First-principles data

WCl5 adsorbed on GaN(0001), with OH on three in four of the top Ga atoms and H2O on the rest, coverage 0.95 per nm², intact / rev-vdW-DF2//r2SCAN+rVV10 (remark: not checked against measurements; the slab has an unscreened polarization field; the surface is metastable, as it has a lower form; at best metastable, as a reacted form is lower in r2SCAN+rVV10; a bond of the surface opens) / energy of adsorption, negative when adsorption is favorable: -1.84 eV
O3 adsorbed on the MeCp-precovered Rh(111) surface (1.9 MeCp/nm²), supercell area of 1.57 nm² / r2SCAN+rVV10//rev-vdW-DF2 (remark: the same calculation in rev-vdW-DF2 missed its lab check on clean surfaces; an adsorbed state may be short-lived; it may split as it lands; the slab's lower magnetic state isn't used) / E_ad (negative = bound): -3.38 eV